First-principles data

PbLa2TiO6 [R-3, #148], Sb atom occupying a Ti lattice site, 1 in 4 | PET-OMat-S (machine-learned potential) | substitution energy 5.1 eV
ordered W0.5Mo0.5STe [P3m1, #156], Bi atom occupying a W lattice site, 1 in 4 | TPSS (remark: doubtful: it includes the strain energy of another functional's geometry) | substitution energy 3.7 eV
La4Sb3 [I-43d, #220], In atom occupying a Sb lattice site, 1 in 12 | DFT-PBEsol | substitution energy 1.8 eV
W3MoSi8 [P2/m], Ta substituting for W (site 1 of 2), 1 in 6 | SevenNet-l3i5 (machine-learned potential) | substitution energy -0.1 eV
CoNi3Si8 [Cmmm, #65], Mn atom occupying a Ni lattice site (site 1 of 2), 1 in 6 | DFT (r2SCAN) (remark: doubtful: it includes the strain energy of another functional's geometry) | substitution energy 0.9 eV
TaMoSe4 [P-6m2, #187], P atom occupying a Se lattice site (next to 3 Mo), 1 in 16 | rev-vdW-DF2 | substitution energy 1.2 eV
V5S4 [I4/m, #87], Se atom occupying a S lattice site, 1 in 12 | r2SCAN+rVV10 (remark: doubtful: it includes the strain energy of another functional's geometry) | substitution energy 0.9 eV
HfZrS3Se [P3m1], As substituting for S (site 1 of 3), 1 in 12 | DFT-PBE (remark: doubtful: it includes the strain energy of another functional's geometry) | substitution energy 2.8 eV
chalcopyrite cadmium silicon arsenide, Zn atom occupying a Cd lattice site, 1 in 8 | DFT (r2SCAN) | substitution energy -0.1 eV
TlAlPAs [R3m], Sn substituting for Tl (next to 1 As and 3 P), 1 in 8 | DFT-PBE (remark: doubtful) | substitution energy -0.2 eV
ordered CdS0.75Te0.25 [R-3m, #166], In atom occupying a Cd lattice site (next to 6 S), 1 in 16 | DFT (r2SCAN) | substitution energy 0.0 eV
zinc-blende gallium antimonide, Te atom occupying a Sb lattice site, 1 in 16 | MACE-MPA-0 (machine-learned potential) | substitution energy -0.2 eV